Simulation summary

Task: estimate the ωB97M-V//ωB97X-D3(BJ) result for the gas-phase dissociation W(CO)4(CNMe) → W(CO)3(CNMe) + CO (CNMe: methyl isocyanide) (remark: not checked against measurements).
Answer: bond dissociation energy D_0 1.83 eV

Q: What does PBE0-D3(BJ)//ωB97X-D3(BJ) give for the reaction GeH(GeH3)(g) → Ge(GeH3)(g) + H(g) (remark: not checked against measurements)?
A: The bond dissociation energy D_0 is 2.78 eV.

Q: What does PBE0-D3(BJ)//ωB97X-D3(BJ) give for bond scission in a free Ru(PH3) molecule yielding Ru and PH3 (remark: not checked against measurements; a species has a lower, rearranged form; an atom's spin-orbit lowering may be too small)?
A: The bond dissociation energy D_0 is 1.08 eV.

Task: estimate the B2GP-PLYP-D3(BJ)//ωB97X-D3(BJ) result for bond scission in a free Zn(CF3) molecule yielding Zn and CF3 (remark: not checked against measurements).
Answer: bond dissociation energy D_0 0.66 eV

Task: estimate the r²SCAN-D4//ωB97X-D3(BJ) result for the gas-phase dissociation ZnMe(SiH3) → Zn(SiH3) + CH3 (remark: not checked against measurements).
Answer: bond dissociation energy D_0 2.82 eV

Q: What does CCSD(T)//ωB97X-D3(BJ) give for the gas-phase dissociation SiH3(NEtMe) → SiH3 + NEtMe (remark: not checked against measurements)?
A: The bond dissociation energy D_0 is 3.81 eV.

Task: estimate the r²SCAN-D4//ωB97X-D3(BJ) result for the gas-phase dissociation Ru(MeCp)H → Ru(MeCp) + H (remark: not checked against measurements).
Answer: bond dissociation energy D_0 3.28 eV

Q: What does B2GP-PLYP-D3(BJ)//ωB97X-D3(BJ) give for the gas-phase dissociation GaH(NEtMe) → Ga(NEtMe) + H (remark: not checked against measurements)?
A: The bond dissociation energy D_0 is 1.24 eV.

Task: estimate the ωB97M-V//ωB97X-D3(BJ) result for the gas-phase dissociation Cp → C5H4 (SMILES [C]1C=CC=C1) + H (parent molecule: cyclopentadienyl radical) (remark: not checked against measurements).
Answer: bond dissociation energy D_0 4.85 eV

Task: estimate the B2GP-PLYP-D3(BJ)//ωB97X-D3(BJ) result for the reaction C2F5COF(g) → CF3CF2CO(g) + F(g) (parent molecule: pentafluoropropionyl fluoride) (remark: not checked against measurements).
Answer: bond dissociation energy D_0 4.94 eV

Task: estimate the ωB97M-V//ωB97X-D3(BJ) result for loss of the allyl radical from gaseous Mg(C3H5) (remark: not checked against measurements).
Answer: bond dissociation energy D_0 0.38 eV

Q: What does B2GP-PLYP-D3(BJ)//ωB97X-D3(BJ) give for the gas-phase dissociation Sb(NMe2)3 → Sb(NMe2)2 + NMe2 (remark: not checked against measurements)?
A: The bond dissociation energy D_0 is 2.36 eV.

Q: What does ωB97M-V//ωB97X-D3(BJ) give for the reaction CFClBr(g) → CFBr(g) + Cl(g) (remark: not checked against measurements)?
A: The bond dissociation energy D_0 is 2.55 eV.

Q: What does PBE0-D3(BJ)//ωB97X-D3(BJ) give for the gas-phase dissociation AlCl3(NH3) → AlCl3 + NH3 (remark: not checked against measurements)?
A: The bond dissociation energy D_0 is 1.60 eV.

Task: estimate the CCSD(T)//ωB97X-D3(BJ) result for the gas-phase dissociation InH(OMe)2 → In(OMe)2 + H (remark: not checked against measurements).
Answer: bond dissociation energy D_0 2.92 eV

Task: estimate the PBE0-D3(BJ)//ωB97X-D3(BJ) result for the gas-phase dissociation GeMe3(OSiMe3) → GeMe3 + OSiMe3 (remark: not checked against measurements).
Answer: bond dissociation energy D_0 4.61 eV

Q: What does CCSD(T)//ωB97X-D3(BJ) give for the reaction CHI(g) → CH(g) + I(g) (remark: not checked against measurements; a ground state's spin is unsure; spin-contaminated)?
A: The bond dissociation energy D_0 is 2.63 eV.

Task: estimate the ωB97M-V//ωB97X-D3(BJ) result for the reaction SnFBr3(g) → SnBr3(g) + F(g) (remark: not checked against measurements).
Answer: bond dissociation energy D_0 4.54 eV

Q: What does PBE0-D3(BJ)//ωB97X-D3(BJ) give for the reaction SiCl2Br2(g) → SiClBr2(g) + Cl(g) (remark: not checked against measurements)?
A: The bond dissociation energy D_0 is 4.43 eV.

Task: estimate the ωB97M-V//ωB97X-D3(BJ) result for the gas-phase dissociation GeMe3(OtBu) → GeMe3 + OtBu (remark: not checked against measurements).
Answer: bond dissociation energy D_0 4.02 eV

Task: estimate the ωB97M-V//ωB97X-D3(BJ) result for the scission of a free C2H4 molecule yielding two separate CH2 fragments (parent molecule: ethylene) (remark: not checked against measurements).
Answer: bond dissociation energy D_0 7.45 eV

Task: estimate the r²SCAN-D4//ωB97X-D3(BJ) result for the gas-phase dissociation SiMe2F(NHSiMe3) → SiMeF(NHSiMe3) + CH3 (remark: not checked against measurements).
Answer: bond dissociation energy D_0 3.74 eV

Q: What does B2GP-PLYP-D3(BJ)//ωB97X-D3(BJ) give for the gas-phase dissociation CrO2Br → CrOBr + O (remark: not checked against measurements; the double hybrid and the other functionals disagree; spin-contaminated)?
A: The bond dissociation energy D_0 is 5.74 eV.

Task: estimate the PBE0-D3(BJ)//ωB97X-D3(BJ) result for the gas-phase dissociation iPrNH2 → iPr + NH2 (parent molecule: isopropylamine) (remark: not checked against measurements).
Answer: bond dissociation energy D_0 3.45 eV

Task: estimate the PBE0-D3(BJ)//ωB97X-D3(BJ) result for the reaction GeFBr2(g) → GeBr2(g) + F(g) (remark: not checked against measurements).
Answer: bond dissociation energy D_0 3.23 eV

Task: estimate the ωB97M-V//ωB97X-D3(BJ) result for the gas-phase dissociation ScH(OMe)2 → ScH(OMe) + OCH3 (remark: not checked against measurements).
Answer: bond dissociation energy D_0 5.00 eV

Q: What does CCSD(T)//ωB97X-D3(BJ) give for the reaction ZnClBr(g) → ZnBr(g) + Cl(g) (remark: not checked against measurements)?
A: The bond dissociation energy D_0 is 4.44 eV.

Task: estimate the ωB97M-V//ωB97X-D3(BJ) result for the gas-phase dissociation SbS → Sb + S (remark: not checked against measurements).
Answer: bond dissociation energy D_0 3.60 eV

Q: What does PBE0-D3(BJ)//ωB97X-D3(BJ) give for the reaction GaH(OH)2(g) → Ga(OH)2(g) + H(g) (remark: not checked against measurements)?
A: The bond dissociation energy D_0 is 3.23 eV.

Task: estimate the CCSD(T)//ωB97X-D3(BJ) result for the gas-phase dissociation GeMeI → GeI + CH3 (remark: not checked against measurements).
Answer: bond dissociation energy D_0 2.61 eV

Task: estimate the ωB97M-V//ωB97X-D3(BJ) result for the gas-phase dissociation Rh(acac)(C2H4)2 → Rh(acac)(C2H4) + C2H4 (acac: acetylacetonato) (remark: not checked against measurements).
Answer: bond dissociation energy D_0 1.63 eV

Q: What does ωB97M-V//ωB97X-D3(BJ) give for the gas-phase dissociation Mo(NtBu)2(OH)2 → Mo(NtBu)2(OH) + OH (remark: not checked against measurements)?
A: The bond dissociation energy D_0 is 4.29 eV.